First-principles data

Within a mean-field microkinetic model on optB88-vdW//rev-vdW-DF2 (worse than guessing on published processes), thermal-mode ALD of NbSi2, step 1 NbCl5, step 2 SiH3Cl, on the Si-terminated NbSi2(10-12) growth surface (doses: 10 Pa for 2 s then 100 Pa for 10 s, with 5 s purges) (remark: this model missed its lab check; some by-products' volatility is assumed; saturation is unsure, as dense layers rebuild the surface; etching; that may be false, as this functional puts deposition too far uphill; the amount may depend on the film's assumed reach) is found to have a net Nb growth per cycle (200 °C) of -1.5 atoms/nm², a net Si growth per cycle (200 °C) of -3.0 atoms/nm², a net Nb growth per cycle (300 °C) of -5.0 atoms/nm², a net Si growth per cycle (300 °C) of -10 atoms/nm², a net Nb growth per cycle (400 °C) of -5.0 atoms/nm² and a net Si growth per cycle (400 °C) of -10 atoms/nm².